DFT results

Compound; Symmetry; System; Functional; Remark; Result
gaseous V(SiH3)3⁻; -; quartet, rearranged, anion of: tris(silyl)vanadium; ωB97X-D3(BJ); -; shortest d(V–Si) 2.555 Å
cobalt monosilicide (CoSi); P2_13; randomly placed Co atoms on Si sites, 3.1 per 100 lattice sites, or 6% of the Si sites, begun with parallel moments; LDA on PBEsol geometries; -; "average magnitude of the atomic magnetic moments 0.08 μ_B; largest local magnetic moment magnitude 1.54 μ_B"
surface fragment Al(Me-amd)I2 on the Al/Sc-terminated (111) face of Al3Sc; -; Me-amd: N,N'-dimethylacetamidinate; optB88-vdW//rev-vdW-DF2; "the same calculation in rev-vdW-DF2 missed its lab check on binding energies; an adsorbate has partly split; some starts fell apart, so it may be short-lived"; ΔG_ads (harmonic approximation, 400 °C, 10 Pa) 0.00 eV
a-InZnO (In:Zn = 1:5); -; "In atom (bonded to 5 O; 2.59 Å from the defect) at two interstitial H from a split H2 (charge 0; as one H on metal and a hydroxyl; the metals nearest to either H are Zn at 1.6 Å, Zn at 2.4 Å, Zn at 2.5 Å, In at 2.6 Å and In at 2.7 Å)"; DFT-r2SCAN; "not checked against measurements; a learned potential made the glass; includes a lasting rearrangement of the glass; with the core hole its sign may differ"; "ΔE_B(In 1s, initial state) with respect to the pristine-film In average -0.15 eV; initial-state ΔBE(In 1s) vs. the same atom without the defect -0.28 eV"